DFT results

Formula & Symmetry & Method & Result \\
\hline
SrAuSb & P-6m2 & PBEsol & DOS near EF (about ±0.2 eV) 0.203 states/eV per atom; Hill shear modulus 29.15 GPa; VRH Young's modulus 74.09 GPa; elastic tensor component C11 129.3 GPa; elastic tensor component C12 59.44 GPa; elastic tensor component C13 25.58 GPa \\
TiMg & P4/nmm & HSE06 & DOS near EF (about ±0.2 eV) 0.347 states/eV per atom \\